Calculated properties

LiSr2Ge6 (Amm2), compare: mixture by BEEF-vdW against the same mixture → energy in BEEF-vdW above the mixture of its competing phases 137 meV per atom
Heusler InCu<sub>2</sub>Dy, compare: mixture by BEEF-vdW against the same mixture → energy in BEEF-vdW above the mixture of its competing phases 1 meV per atom